First-principles data

DFT-r2SCAN run on Al3CoTa2 (R-3m), +0.5% strain applied along the [11-20] axis finished: V/N = 14.6 A^3/atom
PBE0-1/3 run on γ-Mg2O4Si, (001)-plane biaxial strain: -2.4% finished: calculated Eg^dir = 8.940 eV [experiment: unstrained Mg2O4Si (forsterite, Pnma): band gap 8.7 eV (300 K, normal-incidence specular reflectance)]
r²SCAN+rVV10 run on L12 Ni3Pt (Pm-3m), (001)-plane biaxial strain: +0.5% finished: magnetic moment = 0.71 μ_B/atom [experiment: unstrained Ni3Pt (Cu3Au type, Pm-3m): saturation moment per atom 0.415 μB (0 K, ordered state)]
MN15 run on Al3Fe2Ga (C2), (001)-plane biaxial strain: +1% finished: calculated band-gap energy = 2.05 eV
DFT-HSE06 run on F5Li2MoO (Cm) finished: magnetic moment = 0.11 μ_B/atom
optB88-vdW run on NbTa4Zr (P2/m) (remark: doubtful: it includes the strain energy of another functional's geometry) finished: mixing enthalpy with respect to I4/mmm Ta2Nb and I4/mmm Ta2Zr = 26.77 meV per atom
SCAN+rVV10 run on Al3AuFeMn (I4/mmm) finished: magnetic moment = 0.79 μ_B/atom
DFT (LDA) run on MgScZn2 (Fm-3m) finished: density of electronic states g(E) within roughly 0.2 eV on either side of the Fermi level = 0.355 states/eV per atom, mean carrier speed at the Fermi energy = 7.034 10⁵ m/s
HSE12s run on Al5PAs2Sb2 (Imm2) (remark: without LO-TO splitting) finished: maximum zone-center phonon frequency (no LO-TO splitting) = 418 cm^-1
DFT (LDA) run on PtS3Se3Sn2 (P3m1), +2.4% strain along [0001], no Poisson relaxation (remark: doubtful: it relaxed to a cell whose proportions differ from the given one's by over 8%) finished: strain energy per atom = 1.535 meV per atom, uniaxial stress σ (positive in tension) = 0.899 GPa
DFT-r2SCAN run on Ni4SnY (Cmmm) finished: a-axis length = 5.010 Å, cell parameter along the b axis = 8.824 Å, c-axis length = 4.071 Å, theoretical density = 8.164 g/cm^3, mean nearest-neighbour distance = 2.525 Å, average nearest-neighbor distance around Sn (CN = 8) = 2.573 Å
SevenNet-0 (machine-learned potential) run on BaPbSn2F8 (Imm2) finished: V/N = 19.1 A^3/atom
DFT-PBEsol run on chalcopyrite ZnGeSb2 (I-42d) finished: V/N = 28.1 A^3/atom
DFT-PBEsol run on Ba2Lu2O5 (P4/mmm), (001)-plane biaxial strain: +1.5% finished: V/N = 17.1 A^3/atom
HISS run on Li2CoSnO4 (P2/m) finished: V/N = 9.8 A^3/atom
DFT-HSE06 run on Ti2VMoSi4 (Pmm2) finished: calculated band-gap energy = 0.00 eV